Pd atom occupying an Ta site in amorphous Ta4N, averaged over sites; r2SCAN (remark: a learned potential made the glass); net Bader charge of Pd -1.05 e; volume enclosed by the zero-flux surfaces around Pd 19.2 Å3; on-site magnetic moment of Pd 0 μ_B; shortest interatomic distance from Pd 2.45 angstrom
pristine Pd(111), surface Pd atom (bonded to 9 Pd, and to C of the adsorbate; 0.2 Å above the adsorbate-free surface's top heavy atom; one of 2 alike) beside reacted InMe3 (split into CH3In (on Pd) and 2 × CH3 (on Pd)), adsorbate coverage of 0.95 per nm²; r²SCAN on r²SCAN+rVV10 geometries (remark: other products may be lower); Bader charge on Pd in the ground state 0.07 e; q_Bader(Pd) with the core hole (hole charge included) 0.21 e
niobium nitride (space group #187), Pd_i diffusion; r2SCAN; q_Bader(Pd) at the transition state -0.25 e; transition-state palladium magnetic moment 0 μ_B; relaxation volume at the saddle point 27.9 Å3; d_min(Pd-N) at the TS 1.93 angstrom; d_min(Pd-Nb) at the TS 2.30 angstrom